formula, space group, case, theory, remark, result
fluorine interstitial in the subsurface region of Al3Ti(110) (Al-terminated), -, "F: 1.4 at./nm², strongest-binding site ≤ 2.15 Å deep", rev-vdW-DF2, -, z(F) − z(top atoms of clean surface) -1.88 Å; minimum F–Al interatomic distance 1.87 Å; minimum F–Ti interatomic distance 2.14 Å; q_Bader(F) -0.97 e
cubic Cu, No. 225, "atomic iodine adsorbed on the (111) surface, fcc-hollow adsorption of I midway between close-packed steps (type B, triangular microfacet), 3-fold coordinated by terrace Cu, I–I spacing 7.6 Å in the step direction, unreconstructed vicinal (332) with 11.7 Å terraces", DFT-PBEsol, -, Δz above the unrelaxed top layer of the terrace 2.14 Å; shortest iodine-copper distance 2.61 Å
surface reaction SiH4_ads → SiH3_ads + H_ads on Mo(321) with 5.4 × 10¹⁴ cm⁻² of preadsorbed Si, -, slab cell with a surface area of 1.11 nm², harmonic transition-state theory on r2SCAN+rVV10//rev-vdW-DF2, the same calculation in rev-vdW-DF2 missed its lab check on clean surfaces' barriers; an adsorbed state may be short-lived; it may split as it lands, log10 of the rate constant of the forward reaction in s⁻¹ at 200 °C 12.9; log10 of the rate constant of the forward reaction in s⁻¹ at 300 °C 12.9; log10 of the rate constant of the forward reaction in s⁻¹ at 400 °C 12.9
"4H-SiC(0001), with one OH on each top Si atom", -, "ordered monolayer of the aminosilane C10H12F5NSi (O-H* + R-SiMe2(NMe2) → O-SiMe2R* + HNMe2, R = pentafluorophenyl), 2.44 molecules per nm², 1 per cell", rev-vdW-DF2, "this kind of calculation missed its lab check; on the hexagonally stacked one of this polytype's two terraces; such changes were mostly too negative; the uncoated slab has two close forms, which differ in work function", Φ_coated − Φ_uncoated (step in E_vac at zero band bending) 0.79 eV
one Re atom on free-standing monolayer 1H-MoS2 with O in place of both S atoms of one column, -, -, HSE06+rVV10 on r2SCAN+rVV10 geometries, not checked against measurements; a trap on the path costs more to leave, energy barrier for passing through the monolayer from the landing site 1.56 eV
cubic cadmium telluride CdTe, No. 216, "undissociated screw dislocation with interstitial Na at its core,, Burgers vector 1/2⟨110⟩, line along ⟨110⟩, core structure: shuffle set, in the middle of a six-membered ring, one defect per 18.5 Å of line", DFT-r2SCAN, -, "shortest interatomic distance to Na at the core in charge state +1 2.98 Å; net atomic charge of Na at the dislocation core from Löwdin population analysis, charge state +1 0.59 e; distance of the lowest-energy site from the dislocation core centre, charge state +1 3.0 Å; Voronoi excess volume, before segregation, of its most favourable core site at charge +1 -1.4 %"
trigonal intermetallic Pt2Al3, No. 164, "substrate-free layer, 1.48 nm thick, parallel to the (01-12) plane, thickness of 21 atomic planes", RPBE on rescaled r2SCAN geometries, -, DOS at EF 0.325 states/(eV atom)
bare monoclinic HfO2(-111), -, "one impact of a neutral 50 eV Kr atom, incident along the normal, aimed at a point 0.1 Å from the highest Hf atom, on a line that passes 1.69 Å from O at the top and 0.10 Å from Hf 0.9 Å below the top, slab at 0 K, at the moment of the greatest force on the projectile", RPBE on r2SCAN geometries, "not checked against measurements; one trajectory, not a mean", E_pot relative to the resting slab plus the isolated projectile 36.62 eV
amorphous In-Ga-Zn oxide (In:Ga:Zn = 1:3:6), -, "O atom (bonded to 1 In, 1 Ga and 2 Zn; 3.89 Å from the defect) at an O vacancy with one H 3.6 Å away (charge -1; as H on metal; the missing O was bonded to 4 Zn; the metals nearest to the vacant site are Zn at 1.6 Å, In at 1.6 Å, Zn at 1.9 Å, Zn at 3.3 Å and Zn at 3.5 Å)", HSE06 on r2SCAN geometries, "such values missed their lab check; a learned potential made the glass; metals trap two of the electrons, and in HSE06 such forms are almost never as stable as charge +1", ¹⁷O quadrupole coupling C_Q (eQV_zz/h) -3.47 MHz
gaseous Cr(CO)6, -, name: hexacarbonylchromium, binary-encounter-Bethe (BEB) theory on G0W0 levels//ωB97X-D3(BJ), not checked against measurements, total electron impact ionisation cross-section at 10 eV 0.485 Å²; total electron impact ionisation cross-section at 12 eV 1.05 Å²; total electron impact ionisation cross-section at 15 eV 1.90 Å²; total electron impact ionisation cross-section at 20 eV 5.43 Å²; total electron impact ionisation cross-section at 30 eV 12.2 Å²; total electron impact ionisation cross-section at 50 eV 18.8 Å²
cyclo[CH2CHCHCHCHCH] on Ru(0001) at a preadsorbed Cl coverage of 5.9 nm⁻², -, slab cell with a surface area of 1.02 nm², r2SCAN+rVV10//rev-vdW-DF2, the same calculation in rev-vdW-DF2 missed its lab check on clean surfaces, energy of formation from CH4(g) and H2(g) 6.08 eV; ΔΔE_ads vs. clean surface (positive = weaker binding) 1.67 eV
elementary step SiCl4* → SiCl3* + Cl* on the Si termination of TaSi2(10-12) at 6.5 nm⁻² I precoverage, -, slab cell with a surface area of 1.53 nm², harmonic transition-state theory on optB88-vdW//rev-vdW-DF2, "the same calculation in rev-vdW-DF2 missed its lab check on clean surfaces' barriers; the barrier may be too high, as the path starts above the reactants' lowest state; the surface itself rearranges; the layer rearranges into a higher form than its reference, and a lower one may exist; the search may have missed a lower arrangement of the layer; DFT didn't follow the whole path; may be too fast, as any rise to the separated fragments isn't counted", "log10 γ (reaction probability per gas-phase collision with the surface, no blocking by the layer, 300 °C) -26.3"